reaction Co(tmeda)Cl2(g) + H2O2(g) → Co(s) + tmeda(g) + O2(g) + 2 HCl(g), tmeda: tetramethylethylenediamine by ωB97M(2) with measured sublimation enthalpies (remark: the same calculation in ωB97M-V missed its lab check) → reaction enthalpy at 298 K 2.86 eV